Simulation summary

- K2ZnSi [Cmcm, #63]: DFT-r2SCAN formation energy -0.10 eV/atom
- CsMgFeS3 [Ama2, #40]: r²SCAN+rVV10 magnetic moment 0.00 μB/atom
- barium selenite (BaSeO3) [P21/m, #11]: DFT-HSE06 formation energy -1.94 eV/atom [observed: formation enthalpy -1040.6 kJ/mol (single crystal, 298 K)]
- Mn4Ni3CuSb4 [P-43m, #215]: DFT-r2SCAN magnetic moment 1.42 μB/atom
- CaCoMnO5 [P-1, #2]: r²SCAN+U density 4.27 g/cm³, energy above competing phases 22 meV/atom
- LuZrHgGa2 [Cmmm, #65]: DFT-PBE volume 20.4 Å³/atom
- rubidium aluminate (RbAlO2) [Cmce, #64]: DFT-r2SCAN formation energy -2.75 eV/atom
- Th2Ni2I [P63/mmc, #194], compare: mixture: BEEF-vdW formation energy in BEEF-vdW -0.605 eV per atom, spread of the formation energy over BEEF-vdW's ensemble 0.099 eV per atom, spread of the energy above the mixture of its competing phases 29 meV per atom, share of the ensemble in which it lies below the mixture of its competing phases 1 %
- Zr6RuCdZn [P-6, #174]: DFT-r2SCAN volume 20.9 Å³/atom
- ordered In0.5Ga0.5S [R3m, #160]: r²SCAN+rVV10 magnetic moment 0.00 μB/atom
- AcIr2 [Fd-3m, #227]: DFT-r2SCAN formation energy -0.62 eV/atom
- LiSnP [R-3m, #166]: rev-vdW-DF2 volume 20.8 Å³/atom
- K2AgBi [Cmcm], element: Ag: r²SCAN+rVV10, harmonic root-mean-square displacement of Ag along one axis at 298 K by r2SCAN 0.171 Å
- FeCoP [F-43m, #216]: DFT-r2SCAN density 6.39 g/cm³, energy above competing phases 143 meV/atom, cohesive energy 4.55 eV/atom, states at Fermi level 0.25 per eV per atom
- Mn4FeSb5 [C2/m, #12]: DFT-r2SCAN largest atomic moment 3.84 μB, magnetisation 0.95 T, size of the spin polarisation at Fermi level 16 %, lead of parallel spins over the best other order 30 meV per magnetic atom
- RbAuSe2 [C2/c, #15]: HSEsol volume 31.8 Å³/atom
- Ba2Mn3AsP3 [Imm2, #44], transition: Néel: r²SCAN fit to orders, mean field mean-field Néel temperature by the fit to orders 1515 K
- LiAgO2 [C2/m]: DFT-r2SCAN calculated band gap 0.84 eV
- Y3Bi5Se12 [R3m, #160]: r²SCAN+rVV10 volume 28.8 Å³/atom
- GdAg2 [Imma, #74]: DFT-r2SCAN formation energy -0.24 eV/atom
- ordered Sr0.5Ca1.5Pb [I-42d, #122]: DFT-r2SCAN density 4.51 g/cm³, energy above competing phases 51 meV/atom, cohesive energy 2.97 eV/atom
- U2Fe3Si [P63/mmc, #194]: DFT-r2SCAN magnetic moment 0.25 μB/atom
- Si16Sb8As30Te9 [P-3, #147]: r²SCAN+rVV10 shear modulus 15 GPa, Young's modulus 39 GPa
- corrugated-layer lithium iron dioxide: DFT-r2SCAN density 4.40 g/cm³, cohesive energy 4.87 eV/atom [observed: LiFeO2 (cubic, Fm-3m): density 4.368 g/cm³ (single crystal)]
- Ti4Be3Si3 [P21/m, #11]: DFT-r2SCAN bulk modulus 139 GPa
- LiMn2CuAs2 [P4/nmm]: DFT-r2SCAN formation energy -0.43 eV/atom
- Mg4NiSiH4 [Pmm2, #25]: DFT-HSE06 calculated band gap 1.03 eV
- Mg2PtCuIn2 [C2, #5]: DFT-PBE magnetic moment 0.00 μB/atom
- Mn2IrPd [P4/mmm, #123]: DFT-PBE formation energy -0.17 eV/atom
- Rb3Na3MgS4 [P63mc, #186]: r²SCAN+rVV10 volume 26.8 Å³/atom
- α-cadmium(II) sulfate: DFT-r2SCAN shear modulus 29 GPa, Young's modulus 77 GPa
- TlFe(CO3)2 [R-3, #148]: DFT-r2SCAN density 4.89 g/cm³, energy above competing phases -26 meV/atom, cohesive energy 5.33 eV/atom